Compound, Symmetry, System, Method, Remark, Result
Ge2TeSe, Pmc21, "(110) surface, ending in Ge2TeSe over Ge2TeSe, from the bulk band edges", r2SCAN+rVV10, -, ionization energy 4.39 eV
Mg₂InN, P6₃/mmc, "(101̄1)-oriented surface, outermost layer In, subsurface Mg and N", r²SCAN, -, work function 3.52 eV
NiRh₂Se₄, C2/m, "(201̄)-oriented surface, outermost layer Se, subsurface Rh, Se and Ni", r²SCAN, -, work function 5.23 eV
BaSr₃Ti₄O₁₂, I4mm, "neutral oxygen vacancy defect, site 8c at 0.25 0.25 0.51, O-rich", r²SCAN, -, formation energy 5.12 eV
ZnTe, F-43m, Al on Zn's site, r2SCAN+rVV10 with HSE06 band edges, -, transition level above valence band (+1/-1) 2.18 eV; transition level below conduction band (+1/-1) 0.14 eV
LiI·H2O, Pmma, -, r2SCAN+rVV10, -, exfoliation energy 31.9 meV/Å²; exfoliation energy 86 meV/atom; layer ionisation energy 5.80 eV; layer electron affinity 2.03 eV
LuAgPb, P6̄2m, "(112̄1)-oriented surface, outermost layer half a plane of AgPb, subsurface Lu and, on the other side, outermost layer half a plane of AgPb, subsurface 2 Pb", r²SCAN, -, mean surface energy 1.02 J/m²; mean tensile surface stress averaged over directions 1.3 N/m
MnFeSi, P6̄2m, "(101̄0)-oriented surface, outermost layer Mn, subsurface Si", r²SCAN, -, moment within spheres of topmost atoms (Mn) 3.58 μB; moment within spheres of topmost atoms (Fe) 2.45 μB
Ta₂Si (ditantalum silicide), I4/mcm, "(110)-oriented surface, outermost layer 2 Ta, subsurface Ta", r²SCAN, -, work function 4.47 eV
defect zinc-blende Si₃P₄, -, silicon-on-phosphorus antisite defect, r2SCAN with HSE06 band edges, -, transition level above valence band (+1/0) 0.54 eV; transition level below conduction band (+1/0) 0.47 eV
BaAgAs, P6₃/mmc, silver vacancy defect, r2SCAN+rVV10 with HSE06 band edges, -, transition level above valence band (0/-1) 0.01 eV; transition level below conduction band (0/-1) 0.68 eV
Fe₃Pd₈, C2/m, "neutral palladium vacancy defect, site 4i at 0.45 0 0.18, Pd-rich", r²SCAN, -, formation energy 1.30 eV
rock-salt ScS, Fm-3m, "(111) surface, ending in half a plane of Sc over S", r²SCAN, -, surface energy 1.49 J/m2
Cu₂ScO₄, C2/c, "(111)-oriented surface, outermost layer half a plane of Cu, subsurface 2 O, from the bulk band edges", r²SCAN, -, ionization energy 5.51 eV
CaCuIn2, Cmcm, "(100) surface, ending in CaCuIn2 over CaCuIn2", r²SCAN, -, work function 3.80 eV
Sr2CuGe2O7, P-421m, "(110) surface, ending in GeO over 2 O, from the bulk band edges", r²SCAN, -, electron affinity 4.52 eV
Zr₆In₂N, Fm3̄m, "(111)-oriented surface, outermost layer Zr₃In, subsurface N", r²SCAN, -, tensile surface stress averaged over directions 2.0 N/m
Ca₂MnHfO₆, P2₁/c, "(010)-oriented surface, outermost layer O, subsurface O and Ca, from the bulk band edges", r2SCAN+U, -, ionization energy 6.93 eV
AgMg₂InTe₄, I4̄2m, "(110)-oriented surface, outermost layer Mg₂Te₂, subsurface AgInTe₂ and, on the other side, outermost layer AgInTe₂, subsurface Mg₂Te₂", r2SCAN+rVV10, -, mean surface energy 0.43 J/m²; mean tensile surface stress averaged over directions 0.3 N/m
half-Heusler YPdBi, F-43m, N on Bi's site, r2SCAN with HSE06 band edges, further charges may be stable, unpaired electrons (charge -1) 1
Ca₃PI₃, I4₁32, "(110)-oriented surface, outermost layer half a plane of Ca₂I₄, subsurface PI₃, from the bulk band edges", r2SCAN+rVV10, -, electron affinity 2.95 eV
KInBr₄ (potassium tetrabromoindate), Pnna, interstitial hydrogen, HSE, -, transition level above valence band (+1/-1) 2.77 eV; transition level below conduction band (+1/-1) 1.33 eV
Y₃Co₂Ge₃, Cmcm, "(010)-oriented surface, outermost layer 2 Y, subsurface 2 Ge", r²SCAN, -, work function 2.85 eV
GdTi₀.₇₅Al₀.₂₅O₃, Pnma, random solid solution, r2SCAN+U, -, mean sizes of spin moments in atomic spheres (Gd) 6.84 μB; mean sizes of spin moments in atomic spheres (Ti) 0.66 μB